First-principles data

SevenNet-l3i5 (machine-learned potential) gives TeS$_{3}$ [Im$\bar{3}$m, no. 229] a mixing energy relative to Te and S in the Pm$\bar{3}$m structure of -52.78 meV atom⁻¹.